Calculated properties

Crystal  Space group  Case  Functional  Remark  Net spin moment of the cell [μB]  Largest spin moment on one atom [μB]
cristobalite-like GeSe2  No. 122  Re_Ge, 1 out of 10  Hartree-Fock  -  1  1.175
PbCO2Cl  C2/m  Te substituting for Cl, 1 in 8  rVV10  -  0.997  0.394
SnGeO4  Cmmm  B substituting for Ge, 1 in 8  PBEsol  -  0.926  0.245
potassium silver cobalt hydride K2AgCoH6  No. 164  neutral V_K, 30 atoms per supercell  AM05  -  1  0.258
Cd2HgSSe2  No. 156  Sb_Se (next to 1 Cd and 3 Hg), 1 out of 8  GAM  doubtful: the moment doesn't fit the electron count, so bands are partly filled on this k-mesh  0.666  0.124
magnesium hafnium tin oxide Mg4HfSnO8  No. 216  neutral V_Mg, 28 atoms per supercell  TASK  -  2  0.429
BC4N4Rb  No. 88  Si_B, 1 out of 4  PBEsol  -  1  0.112
Mg2O4Si  No. 164  Ga_Mg (site 1 of 2), 1 out of 12  PBEsol  -  1  0.365
ordered Sb2Se1.5Te1.5  -  Sn_Sb (site 1 of 4) in a sheet, Sn doping level: 12.5%  PBEsol  doubtful: the moment doesn't fit the electron count, so bands are partly filled on this k-mesh  0.778  0.127
In2GaN3  P-4m2  neutral In vacancy (site 2 of 3), 48-atom cell  r2SCAN+D4  -  3  0.714
BaLaF5  C2/c  neutral Cu interstitial, 28-atom cell  r2SCAN+rVV10  -  1  0.126
nickel tantalum oxide NiTa2O6  No. 136  Zn_Ta, 1 out of 8  LDA+U  -  5.013  1.595